WTaAs4 (Cmmm) was studied in PET-OMAD-S (machine-learned potential), where its bulk modulus equals 151 GPa.